hydroxylated (101) surface of α-cristobalite SiO$_2$, 4.9 OH nm⁻², all single silanols, reaction O-VOCl2* + H2O → O-VCl2(OH)2* (addition across a double bond; following O-H* + VOCl3 → O-VOCl2* + HCl; the grafted V is bonded to one O of the surface), surface cell area 1.63 nm²
functional: r2SCAN+rVV10
ZPE correction to the activation barrier, relative to the adsorbed state: -0.11 eV
ΔE$_{ZPE}$ of the TS with respect to the separated reactants: 0.00 eV
ZPE correction to the adsorption energy of the unreacted adsorbed state: 0.11 eV
ZPE correction to the reaction energy, separated reactants → product: 0.09 eV